Relaxed structures from a DFT study of BCl3 adsorbed on Si(111), with one OH on each top Si atom

They can include metastable forms and reference structures, such as a clean host or a free molecule. Learned potentials proposed many of the starting structures, and made any amorphous part.

A slab (BCl3H18O9Si54), relaxed in r2SCAN+rVV10 with the first 27 atoms held:
85
Lattice="11.531 0 0 -5.7655 9.9862 0 0 0 32" pbc="T T F"
H 1.922 1.11 5
H 5.765 1.11 5
H 9.609 1.11 5
H 0 4.439 5
H 3.844 4.439 5
H 7.687 4.439 5
H -1.922 7.768 5
H 1.922 7.768 5
H 5.765 7.768 5
Si 1.922 1.11 6.495
Si 5.766 1.11 6.495
Si 9.609 1.11 6.495
Si 0 4.438 6.495
Si 3.844 4.438 6.495
Si 7.687 4.438 6.495
Si -1.922 7.767 6.495
Si 1.922 7.767 6.495
Si 5.766 7.767 6.495
Si 0 0 7.28
Si 3.844 0 7.28
Si 7.687 0 7.28
Si -1.922 3.329 7.28
Si 1.922 3.329 7.28
Si 5.766 3.329 7.28
Si -3.844 6.657 7.28
Si 0 6.657 7.28
Si 3.844 6.657 7.28
Si 0.007 0.012 9.627
Si 3.851 0.002 9.627
Si 7.698 0.017 9.646
Si 1.912 3.316 9.633
Si 5.768 3.302 9.624
Si -3.828 6.659 9.627
Si -0.011 6.656 9.624
Si 3.835 6.665 9.601
Si 9.603 3.329 9.651
Si 5.759 5.537 10.314
Si 3.84 2.217 10.427
Si 1.92 5.549 10.364
Si -3.839 8.882 10.402
Si 0.012 8.874 10.398
Si 3.862 8.872 10.4
Si -0.011 2.219 10.458
Si 7.687 2.234 10.498
Si -1.92 5.544 10.461
Si 5.704 5.519 12.626
Si 1.919 5.55 12.691
Si 3.873 8.842 12.746
Si 0.035 8.852 12.739
Si -0.023 2.211 12.831
Si 3.838 2.199 12.785
Si -1.901 5.554 12.844
Si -3.814 8.875 12.751
Si 7.671 2.213 12.907
Si 3.803 4.43 13.51
Si 7.623 4.511 13.497
Si 1.959 7.738 13.531
Si 5.818 7.697 13.459
Si 5.734 1.046 13.584
Si 9.603 1.033 13.598
Si 1.913 1.09 13.565
Si 0.059 4.447 13.573
Si -1.89 7.791 13.567
O 5.976 7.287 15.101
O 9.559 0.675 15.221
O 5.671 0.763 15.216
O 1.937 0.942 15.221
O 3.777 4.425 15.166
O 0.386 4.56 15.191
O 7.273 4.971 15.193
O 2.046 7.628 15.185
O -1.901 7.774 15.222
H 6.773 5.852 15.257
H 3.296 5.144 15.592
H 2.262 8.449 15.643
H 2.038 1.758 15.722
H 6.266 7.963 15.726
H -1.591 8.576 15.66
H 9.398 1.419 15.819
H 5.838 1.519 15.804
H -0.368 4.563 15.795
Cl 9.253 3.568 16.417
B 7.598 4.443 16.567
Cl 6.32 3.227 17.105
Cl 7.691 5.857 17.698

A slab (BCl3H18O9Si54), relaxed in r2SCAN+rVV10 with the first 27 atoms held:
85
Lattice="11.531 0 0 -5.7655 9.9862 0 0 0 32" pbc="T T F"
H 1.922 1.11 5
H 5.765 1.11 5
H 9.609 1.11 5
H 0 4.439 5
H 3.844 4.439 5
H 7.687 4.439 5
H -1.922 7.768 5
H 1.922 7.768 5
H 5.765 7.768 5
Si 1.922 1.11 6.495
Si 5.766 1.11 6.495
Si 9.609 1.11 6.495
Si 0 4.438 6.495
Si 3.844 4.438 6.495
Si 7.687 4.438 6.495
Si -1.922 7.767 6.495
Si 1.922 7.767 6.495
Si 5.766 7.767 6.495
Si 0 0 7.28
Si 3.844 0 7.28
Si 7.687 0 7.28
Si -1.922 3.329 7.28
Si 1.922 3.329 7.28
Si 5.766 3.329 7.28
Si -3.844 6.657 7.28
Si 0 6.657 7.28
Si 3.844 6.657 7.28
Si -1.918 3.339 9.627
Si 1.91 3.338 9.615
Si 5.783 3.342 9.61
Si -0.009 6.654 9.629
Si 3.842 6.66 9.642
Si -1.926 9.961 9.62
Si 1.947 9.978 9.618
Si 5.765 9.978 9.646
Si 7.669 6.659 9.654
Si 3.852 2.215 10.295
Si 0.001 2.219 10.412
Si 7.695 2.212 10.377
Si 1.914 5.55 10.416
Si -1.934 5.553 10.435
Si 0.022 8.882 10.38
Si 5.748 5.538 10.461
Si -3.847 8.88 10.477
Si 3.849 8.87 10.47
Si 3.903 2.207 12.602
Si 7.71 2.201 12.711
Si 0.03 8.885 12.714
Si -0.02 2.24 12.77
Si -1.961 5.549 12.797
Si 5.736 5.513 12.837
Si 1.884 5.551 12.769
Si 3.84 8.859 12.847
Si -3.849 8.857 12.875
Si 1.973 1.17 13.389
Si 5.786 1.112 13.493
Si 3.769 4.356 13.501
Si -1.854 7.786 13.534
Si 9.609 1.105 13.573
Si -0.037 4.448 13.58
Si 7.669 4.376 13.564
Si 5.749 7.725 13.643
Si 1.894 7.751 13.598
O 5.682 1.118 15.146
O 3.566 3.92 15.131
O -1.551 7.861 15.132
O 9.587 1.108 15.228
O 2.212 1.491 15.16
O 7.679 4.092 15.2
O -0.056 4.298 15.232
O 1.85 7.591 15.236
O 5.719 7.555 15.281
H 2.738 2.315 15.357
H 6.139 1.828 15.611
H 9.559 1.973 15.652
H 3.355 4.631 15.748
H 2.425 0.718 15.779
H 7.927 4.83 15.783
H -0.488 4.988 15.756
H 6.35 8.047 15.828
H 1.212 8.076 15.782
B -1.834 7.866 16.473
Cl -3.402 9.05 16.82
Cl -2.355 6.155 17.093
Cl -0.442 8.494 17.494

A slab (BCl3H18O9Si54), relaxed in r2SCAN+rVV10 with the first 27 atoms held:
85
Lattice="11.531 0 0 -5.7655 9.9862 0 0 0 32" pbc="T T F"
H 1.922 1.11 5
H 5.765 1.11 5
H 9.609 1.11 5
H 0 4.439 5
H 3.844 4.439 5
H 7.687 4.439 5
H -1.922 7.768 5
H 1.922 7.768 5
H 5.765 7.768 5
Si 1.922 1.11 6.495
Si 5.766 1.11 6.495
Si 9.609 1.11 6.495
Si 0 4.438 6.495
Si 3.844 4.438 6.495
Si 7.687 4.438 6.495
Si -1.922 7.767 6.495
Si 1.922 7.767 6.495
Si 5.766 7.767 6.495
Si 0 0 7.28
Si 3.844 0 7.28
Si 7.687 0 7.28
Si -1.922 3.329 7.28
Si 1.922 3.329 7.28
Si 5.766 3.329 7.28
Si -3.844 6.657 7.28
Si 0 6.657 7.28
Si 3.844 6.657 7.28
Si 0.003 0.014 9.63
Si 3.85 0.005 9.621
Si 7.697 0.017 9.648
Si 1.906 3.32 9.636
Si 5.768 3.3 9.623
Si -3.827 6.649 9.622
Si -0.01 6.663 9.625
Si 3.836 6.664 9.6
Si -1.92 3.325 9.656
Si 5.758 5.534 10.315
Si 3.834 2.219 10.415
Si 1.92 5.555 10.369
Si -3.84 8.874 10.376
Si 0.006 8.883 10.404
Si 3.861 8.869 10.402
Si -0.007 2.216 10.489
Si 7.689 2.236 10.496
Si -1.914 5.543 10.457
Si 5.712 5.52 12.627
Si 1.927 5.577 12.698
Si 3.872 8.838 12.749
Si -3.831 8.882 12.711
Si 0.02 8.884 12.749
Si 3.825 2.22 12.766
Si -1.889 5.564 12.837
Si -0.018 2.211 12.882
Si 7.673 2.219 12.903
Si 3.81 4.45 13.513
Si 7.639 4.517 13.489
Si 5.823 7.696 13.459
Si -1.918 7.815 13.542
Si 1.938 7.771 13.54
Si 9.592 1.024 13.609
Si 1.928 1.084 13.57
Si 5.718 1.088 13.586
Si 0.076 4.468 13.578
O 6.025 7.302 15.097
O 9.511 0.616 15.222
O 5.618 0.892 15.226
O 1.931 1.005 15.23
O 3.868 4.546 15.161
O 0.427 4.671 15.188
O 7.298 4.979 15.188
O 1.949 7.738 15.198
O -2.085 7.973 15.19
H 6.793 5.859 15.253
H 2.728 0.63 15.623
H 3.027 4.689 15.611
H 2.31 8.531 15.613
H -1.328 7.75 15.742
H 6.351 7.978 15.703
H 9.368 1.345 15.842
H 5.833 1.66 15.783
H -0.258 4.42 15.822
Cl 9.293 3.527 16.326
B 7.673 4.464 16.55
Cl 6.393 3.299 17.171
Cl 7.89 5.89 17.653

A slab (BCl3H18O9Si54), relaxed in r2SCAN+rVV10 with the first 27 atoms held:
85
Lattice="11.531 0 0 -5.7655 9.9862 0 0 0 32" pbc="T T F"
H 1.922 1.11 5
H 5.765 1.11 5
H 9.609 1.11 5
H 0 4.439 5
H 3.844 4.439 5
H 7.687 4.439 5
H -1.922 7.768 5
H 1.922 7.768 5
H 5.765 7.768 5
Si 1.922 1.11 6.495
Si 5.766 1.11 6.495
Si 9.609 1.11 6.495
Si 0 4.438 6.495
Si 3.844 4.438 6.495
Si 7.687 4.438 6.495
Si -1.922 7.767 6.495
Si 1.922 7.767 6.495
Si 5.766 7.767 6.495
Si 0 0 7.28
Si 3.844 0 7.28
Si 7.687 0 7.28
Si -1.922 3.329 7.28
Si 1.922 3.329 7.28
Si 5.766 3.329 7.28
Si -3.844 6.657 7.28
Si 0 6.657 7.28
Si 3.844 6.657 7.28
Si 3.84 0.008 9.631
Si 7.686 0.003 9.627
Si 1.926 3.323 9.632
Si 9.612 3.316 9.623
Si 3.859 6.635 9.642
Si 0.012 6.677 9.605
Si 7.657 6.663 9.626
Si 5.767 9.98 9.621
Si 5.771 3.335 9.651
Si -1.923 5.563 10.302
Si 0.004 2.208 10.413
Si 3.85 2.223 10.442
Si 7.693 2.218 10.441
Si 1.911 5.547 10.399
Si -3.844 8.878 10.416
Si -0.003 8.886 10.411
Si 3.842 8.864 10.38
Si 5.776 5.535 10.519
Si -1.9 5.606 12.608
Si 1.908 5.555 12.745
Si 3.829 8.835 12.712
Si -0.007 2.192 12.767
Si 3.847 2.212 12.806
Si 7.705 2.18 12.813
Si -3.86 8.873 12.767
Si -0.008 8.873 12.761
Si 5.773 5.53 12.942
Si -0.049 4.44 13.437
Si 7.814 4.43 13.478
Si -1.93 7.777 13.542
Si 1.908 7.758 13.543
Si 9.627 1.029 13.555
Si 1.916 1.103 13.563
Si 5.766 1.082 13.585
Si 3.773 4.421 13.598
Si 5.745 7.794 13.587
O -0.464 4.516 15.085
O 8.47 4.473 15.145
O 9.664 0.757 15.19
O 5.788 0.885 15.231
O 1.792 1.144 15.22
O 3.459 4.342 15.227
H -2.039 4.501 15.185
O 1.952 7.636 15.196
O -1.829 7.795 15.186
O 5.681 7.836 15.242
H 5.366 8.661 15.631
H 2.545 0.81 15.719
H 0.074 4.049 15.735
H 3.54 5.165 15.722
H -2.425 7.264 15.736
H 1.676 8.413 15.696
H 9.455 1.476 15.809
H 5.932 1.688 15.755
Cl 6.145 3.894 16.361
B 7.916 4.335 16.537
Cl 8.891 2.989 17.375
Cl -3.392 5.937 17.407

A slab (BCl3H18O9Si54), relaxed in r2SCAN+rVV10 with the first 27 atoms held:
85
Lattice="11.531 0 0 -5.7655 9.9862 0 0 0 32" pbc="T T F"
H 1.922 1.11 5
H 5.765 1.11 5
H 9.609 1.11 5
H 0 4.439 5
H 3.844 4.439 5
H 7.687 4.439 5
H -1.922 7.768 5
H 1.922 7.768 5
H 5.765 7.768 5
Si 1.922 1.11 6.495
Si 5.766 1.11 6.495
Si 9.609 1.11 6.495
Si 0 4.438 6.495
Si 3.844 4.438 6.495
Si 7.687 4.438 6.495
Si -1.922 7.767 6.495
Si 1.922 7.767 6.495
Si 5.766 7.767 6.495
Si 0 0 7.28
Si 3.844 0 7.28
Si 7.687 0 7.28
Si -1.922 3.329 7.28
Si 1.922 3.329 7.28
Si 5.766 3.329 7.28
Si -3.844 6.657 7.28
Si 0 6.657 7.28
Si 3.844 6.657 7.28
Si 3.847 0.007 9.633
Si 7.689 0.001 9.629
Si 1.926 3.324 9.628
Si 5.762 3.328 9.634
Si 9.606 3.329 9.628
Si -0.002 6.662 9.623
Si 3.848 6.66 9.628
Si 7.688 6.655 9.626
Si 5.765 9.985 9.627
Si -0.001 2.219 10.405
Si 3.845 2.222 10.444
Si 7.685 2.219 10.418
Si -1.919 5.549 10.41
Si 1.92 5.547 10.388
Si 5.767 5.547 10.419
Si -3.84 8.875 10.4
Si 0.003 8.878 10.415
Si 3.845 8.877 10.42
Si 1.913 5.519 12.73
Si -3.836 8.843 12.745
Si -0.004 2.19 12.754
Si 3.841 2.193 12.815
Si 7.685 2.193 12.773
Si -1.915 5.524 12.762
Si 5.766 5.52 12.776
Si 0.008 8.85 12.77
Si 3.85 8.85 12.778
Si 1.903 1.059 13.537
Si 9.609 1.08 13.547
Si 0.006 4.4 13.534
Si 3.826 4.427 13.542
Si 7.698 4.41 13.538
Si -1.916 7.736 13.54
Si 1.929 7.718 13.534
Si 5.78 7.736 13.545
Si 5.773 1.069 13.569
O 1.841 0.887 15.197
O 5.79 0.898 15.229
O 9.616 0.988 15.214
O 0.029 4.276 15.199
O 7.733 4.303 15.203
O 3.755 4.444 15.218
O 1.946 7.537 15.198
O -1.922 7.629 15.206
O 5.809 7.64 15.211
H 3.56 5.316 15.585
H 1.799 1.708 15.701
H 9.628 1.836 15.67
H 0.049 5.112 15.677
H 7.663 5.142 15.672
H 1.966 8.357 15.703
H -1.884 8.472 15.672
H 5.914 8.483 15.667
H 5.862 1.704 15.754
Cl 5.878 3.51 17.642
Cl 3.157 2.243 17.86
B 4.161 3.668 17.891
Cl 3.476 5.214 18.314

A slab (H18O9Si54), relaxed in r2SCAN+rVV10 with the first 27 atoms held:
81
Lattice="11.531 0 0 -5.7655 9.9862 0 0 0 28" pbc="T T F"
H 1.922 1.11 5
H 5.765 1.11 5
H 9.609 1.11 5
H 0 4.439 5
H 3.844 4.439 5
H 7.687 4.439 5
H -1.922 7.768 5
H 1.922 7.768 5
H 5.765 7.768 5
Si 1.922 1.11 6.495
Si 5.766 1.11 6.495
Si 9.609 1.11 6.495
Si 0 4.438 6.495
Si 3.844 4.438 6.495
Si 7.687 4.438 6.495
Si -1.922 7.767 6.495
Si 1.922 7.767 6.495
Si 5.766 7.767 6.495
Si 0 0 7.28
Si 3.844 0 7.28
Si 7.687 0 7.28
Si -1.922 3.329 7.28
Si 1.922 3.329 7.28
Si 5.766 3.329 7.28
Si -3.844 6.657 7.28
Si 0 6.657 7.28
Si 3.844 6.657 7.28
Si 0.001 0.001 9.628
Si 3.844 0.001 9.628
Si 7.688 0.001 9.628
Si -1.922 3.329 9.628
Si 1.922 3.33 9.628
Si 5.766 3.329 9.628
Si -3.843 6.659 9.628
Si 0.001 6.658 9.628
Si 3.844 6.658 9.628
Si 0 2.219 10.412
Si 3.844 2.219 10.412
Si 7.688 2.219 10.415
Si -1.921 5.548 10.413
Si 1.923 5.548 10.415
Si 5.766 5.548 10.412
Si -3.843 8.877 10.415
Si 0.001 8.877 10.412
Si 3.845 8.877 10.412
Si -0.001 2.191 12.765
Si 3.843 2.191 12.765
Si 7.687 2.191 12.77
Si -1.921 5.52 12.766
Si 1.923 5.519 12.769
Si 5.766 5.52 12.766
Si -3.842 8.848 12.769
Si 0.001 8.848 12.765
Si 3.845 8.848 12.765
Si 1.921 1.076 13.543
Si 5.764 1.073 13.543
Si 9.61 1.074 13.543
Si 0 4.403 13.543
Si 3.846 4.402 13.543
Si 7.689 4.404 13.544
Si -1.918 7.732 13.543
Si 1.924 7.733 13.543
Si 5.766 7.732 13.543
O 1.92 0.965 15.21
O 5.756 0.953 15.21
O 9.613 0.955 15.21
O -0.002 4.284 15.21
O 3.851 4.284 15.21
O 7.689 4.293 15.211
O -1.912 7.616 15.21
O 1.924 7.621 15.21
O 5.763 7.613 15.21
H 1.915 1.808 15.677
H 5.739 1.794 15.681
H 9.619 1.795 15.681
H -0.002 5.125 15.68
H 3.869 5.124 15.68
H 7.695 5.136 15.677
H -1.887 8.457 15.679
H 1.936 8.464 15.677
H 5.767 8.454 15.68
